a periodic (001) heterostructure of alternating SrTiO3 and LaAlO3 perovskite layers (2 and 2 cation planes in turn, stress-free, space group P4bm, pseudocubic axes a ≤ b, single domain at 0 K and fixed strain) was studied in r2SCAN+rVV10 with PBEsol's Born charges and ε∞ (remark: this method missed its lab check; omits the quantum motion that keeps real SrTiO3 non-polar), where its avg. static dielectric constant κ equals 52.1, its cross-plane static dielectric constant κ equals 30.4, its static dielectric constant along a equals 63.0, its static dielectric constant along b equals 63.0 and its static permittivity parallel to the c axis equals 30.4.
Within hybrid DFT (HSE06), a complex of F substituting for C and B substituting for C in 4H-silicon carbide (4H polytype, charge +1, spin 1/2, on the quasi-cubic site of C and the quasi-cubic site of C, about C1 symmetry, nucleus: Si with 4 C at 1.87 to 1.90 Å, 3.12 Å from the atom with the most spin) (remark: this charge is never the stable one; the isotropic part lacks core polarization) is found to have a ²⁹Si isotropic hf coupling (Axx + Ayy + Azz)/3 of -93.0 MHz and an anisotropic HF interaction constant b for ²⁹Si (defined by A∥ = a + 2b) of -1.16 MHz.
the gas-phase reaction Mg(triaz)2 → Mg(triaz) + triaz (triaz: 1,3-diisopropyltriazenido) was studied in ωB97M-V//PBE0-D3(BJ) (remark: not checked against measurements), where its bond dissociation enthalpy (BDE) at 298 K equals 436.8 kJ mol⁻¹, its ΔrG (298 K, 1 bar) equals 374 kJ mol⁻¹, its ΔrG (500 K, 1 bar) equals 328 kJ mol⁻¹ and its ΔrG (700 K, 1 bar) equals 283 kJ mol⁻¹.
Interstitial C in β-Si3N4 (P63/m) (net spin 1 μB at charge +1 and 2 μB at charge 0, in a metastable form at charge 0) was studied in HSE06 + one-dimensional multiphonon theory (remark: from an extrapolated curve; near or past the s-wave limit, so it only shows fast capture; such values missed their lab check badly, and real capture can be far faster), where its electron-capture cross section of the +1 charge state at room temperature, direct multiphonon process equals 6.9e-13 cm², its electron-capture cross section of the +1 charge state at 150 K, direct multiphonon process equals 1.4e-12 cm², its electron-capture cross section of the +1 charge state at 450 K, direct multiphonon process equals 4.3e-13 cm², its electron capture coefficient Cn at room temperature by direct multiphonon capture, initial charge state +1 equals 9.6e-06 cm³/s and its Ea of the electron capture cross section around 300 K, defect initially in charge state +1 equals -0.03 eV.
Within RPBE//rev-vdW-DF2, the CH2CH2CH2CHCH ring adsorbed on Rh(211) (remark: the same calculation in rev-vdW-DF2 missed its lab check) is found to have an adsorption energy (negative values indicate binding) of -0.70 eV and a reaction energy of formation from gaseous CH4 and gaseous H2 of 4.67 eV.
vanadium on W's site in free-standing monolayer WSe2 (2H) under 2% biaxial compression was studied in hybrid DFT (HSE06) (remark: a hybrid suits the metal reservoir poorly; not checked against measurements), where its ΔHf of the neutral defect from bcc V and bcc W equals -0.20 eV.
Within r2SCAN + defect scattering theory, an Al-site vacancy in cubic Al2Lu (Fd-3m, cubic) (remark: not checked against measurements) is found to have a specific residual resistivity (dilute limit) of 24.8 μΩ cm per at.%.
An O atom (bonded to Ru) of intact adsorbed RuO4 on bare Ru(0001) (coverage 0.99 per nm²) was studied in r2SCAN on r2SCAN+rVV10 geometries (remark: partly dissociated, with a bond stretched by over 18%; at best metastable, as a reacted form is lower), where its initial-state Bader charge of O (no core hole) equals -0.57 e, its Q_Bader of O (final state, incl. core-hole charge) equals -0.50 e and its core-hole-induced increase in the adsorbate's Bader electron count (overestimates CT) equals 1.00.
Within harmonic transition-state theory on rev-vdW-DF2, the surface reaction CH3C(CH2)(CH3)NH2_ads → CH3C(CH2)CH3_ads + NH2_ads at the N/Ti-terminated (100) surface of TiN (remark: this method missed its lab check on barriers) is found to have a log10 of the forward rate coefficient in s⁻¹ at 200 °C of 5.6, a log10 of the forward rate coefficient in s⁻¹ at 300 °C of 7.1, a log10 of the forward rate coefficient in s⁻¹ at 400 °C of 8.2 and a log10(k_rev/s⁻¹) at 300 °C, per site at unit coverages of 5.1.
The reaction Mo(cht)(CO)3 → Mo(cht)(CO)2* + CO (Mo(cht)(CO)3 = tricarbonyl(cycloheptatriene)molybdenum) at a full inhibitor layer of (dimethylamino)trimethylsilane (bound by SiMe3(NMe2) + H* → SiC3H9* + C2H7N; 2.7 per nm²), less one molecule per cell, on amorphous Al2O3 with 7.2×10¹⁴ OH/cm² (at a gas pressure of 10 Pa, in a 1.11 nm² simulation cell) was studied in transition-state theory on rev-vdW-DF2//r2SCAN+rVV10 (remark: not checked against measurements; one patch of a glass that a learned potential made; the slab has a lower form; with estimated vibrations), where its activation energy from the local Arrhenius slope for gaseous product desorption at 250 °C equals 0.18 eV and its lg(k_des/s⁻¹) for gaseous product desorption, T = 250 °C equals 12.6.
the reaction ScI3* + H* → ScI2* + HI* on Sc/Si-terminated ScSi(010) (axes c < a < b) was studied in RPBE//rev-vdW-DF2 (remark: close to its periodic image, so may depend on the cell's size; no saddle, and the path may rise further), where its forward barrier on the proposed reaction coordinate, measured from the reactants adsorbed apart from each other equals 2.78 eV.
Within r2SCAN-D4/SMD//B3LYP-D4 with 12 explicit outer waters, the aqueous equilibrium [In(H2O)6]³⁺ + NO3⁻ ⇌ [In(NO3)(H2O)5]²⁺ + H2O (ligand, in any protonation state: nitrate) (remark: the same calculation in ωB97M-V/SMD missed its lab check; the method's mean absolute error on like measurements is 1.9 log units) is found to have a log10 of the stability constant at 25 °C of -0.9.
gaseous NCl⁻ (doublet, anion of: nitrogen monochloride) was studied in ωB97X-D3(BJ) (remark: the ion is at best metastable), where its zero-point energy equals 0.037 eV and its ωe equals 598 1/cm.
Within DFT (r2SCAN), a free-standing [110] NW (diameter 0.58 nm) of tetragonal tungsten disilicide (WSi2) (I4/mmm, tetragonal) (9 atoms per unit cell, composition W3Si6) is found to have a fraction of bulk bonds broken in the ideal cut (bond cutoff 3.13 Å) of 47 % and an undercoordinated atom fraction (as cut, before relaxation) of 100 %.
Within DFT (r2SCAN), an O atom (bonded to 2 In and 1 Zn; 3.25 Å from the defect) at interstitial H (charge -1; as H on metal; nearest metals Ga at 1.6 Å, Zn at 2.0 Å, In at 2.7 Å, Zn at 3.0 Å and Zn at 3.3 Å) in a-In–Ga–Zn–O with cation ratio In:Ga:Zn = 4:2:3 (remark: not checked against measurements; a learned potential made the glass; usually not the lowest form at this charge; without the cell's charged background, about 0.2 eV higher per unit of positive charge; with the core hole its sign may differ) is found to have an initial-state O 1s core-level shift (CLS) from the mean O binding energy in the defect-free film of -0.78 eV and an O 1s binding energy shift in the initial-state approximation, relative to the same atom without the defect of -0.15 eV.
The reaction Si-O + HF → Si-F + H-O of one molecule with one Si-O bond in a-SiO2 after densification (scission of a representative 1.63 Å bond, with 4 O around the attacked silicon and 2 Si subtending 148° at the leaving oxygen) was studied in r2SCAN+rVV10 (remark: the glass is a bond-switching model), where its ZPE correction to the energy of the reactant complex (relative to the isolated molecule and pristine glass) equals 0.09 eV, its zero-point correction to ETS, with the free gas and the empty glass as reference equals 0.00 eV and its zero-point vibrational energy correction to the reaction energy (isolated molecule and bare glass as reactants) equals 0.12 eV.
Within rev-vdW-DF2 on r2SCAN+rVV10 geometries, single-atom Ga on a suspended graphene sheet with a 4O-substituted divacancy rim (remark: not checked against measurements) is found to have a trans-sheet penetration energy barrier measured from the as-landed position of 1.93 eV.
Er-substituted polar orthorhombic Hf0.5Zr0.5O2 with Er on 6.25% of cation sites and 1.56% of the O sites vacant to compensate it (zero external stress, one Hf15Zr15Er2O63 SQS supercell, one domain, index 1 for the long axis and 3 for the polar axis, pointing along P relative to fluorite) was studied in DFT (PBEsol) (remark: not checked against measurements), where its elastic stiffness coefficient c11 (Voigt notation) equals 362 GPa, its elastic stiffness coefficient c22 (Voigt notation) equals 372 GPa, its elastic stiffness coefficient c33 (Voigt notation) equals 368 GPa, its elastic stiffness coefficient c23 (Voigt notation) equals 126 GPa, its elastic stiffness coefficient c13 (Voigt notation) equals 116 GPa and its elastic stiffness coefficient c12 (Voigt notation) equals 147 GPa.
H-substituted O site in an a-HfO2 stack with TiN(001) electrodes on both sides and 5.2 more O per square nanometre (2.6 Å from the terminating plane of the electrode at interface 1, local bonding 1 Hf + 1 Ti, density per area 8.6×10¹³ cm⁻²) was studied in DFT (r2SCAN) (remark: one site in one model; the defect moves or rebonds away from this site; not checked against measurements), where its E_form (EF = electrode Fermi level, μ referenced to molecular H2 and O2) equals 3.39 eV.
Within HSE06-D3(BJ)//r2SCAN+rVV10, the reaction O-H* + SnMe4 → O-SnMe3* + CH4 (first ligand exchange) on hydroxylated wurtzite ZnO(0001), with 5.6 bridging OH per nm² (1.08 nm² cell) (remark: not checked against measurements; the polar slab has an unscreened field) is found to have an adsorption energy before reaction (negative if bound) of -0.69 eV, an energy of reaction between isolated reactants and isolated products of -0.95 eV, an energy change from the separated reactants to the separated products, at the energetically preferred site found of -1.05 eV, a reaction energy ΔE, separated reactants → adsorbed products (before desorption) of -1.21 eV and an energy of desorption of the gaseous product of 0.26 eV.
Within hybrid DFT (HSE06), interstitial Ge in zinc-blende SiGe (an ordered alloy, charge +1, spin 1/2, about Cs symmetry, nucleus: Ge with 4 Ge at 2.44 to 2.60 Å and 1 Si at 2.47 Å, part of the defect, 2.47 Å from the atom with the most spin) (remark: this charge is never the stable one) is found to have a Voronoi spin population of the atom of 0.042 electrons, a s-orbital spin population in the atom's PAW sphere of 0.009 electrons, a site-projected net spin of p character (PAW sphere) of 0.014 electrons and an integrated d spin density inside the atomic PAW sphere of 0.002 electrons.
Within ωB97M-V//ωB97X-D3(BJ), gaseous OsOF3 (name: trifluorooxoosmium) is found to have an Os 5d weight in the excess-electron MO of the relaxed anion of 78 %, a F 2p weight in the excess-electron MO of the relaxed anion of 21 % and an RMS orbital radius of the additional electron in the relaxed negative ion of 1.3 Å.
Ag solute at the Σ13(510)[001] symmetric tilt grain boundary of fcc Cu (replacing Cu, 1.02 solute atoms per nm²) was studied in DFT (r2SCAN), where its nearest-neighbour Ag–Cu spacing (minimum) equals 2.66 Å, its QTAIM (Bader) atomic charge of the Ag solute equals -0.02 e and its dilation normal to the GB plane relative to the clean GB equals 0.03 Å.
Within r2SCAN-D4/SMD//B3LYP-D4 with 12 explicit outer waters, [In(H2PO4)(H2O)5]²⁺ + H2PO4⁻ = [In(H2PO4)2(H2O)4]⁺ + H2O (aqueous) (ligand, in any protonation state: phosphate) (remark: the same calculation in ωB97M-V/SMD missed its lab check; the method's mean absolute error on like measurements is 1.9 log units) is found to have a log10 of the stability constant at 25 °C of 1.3.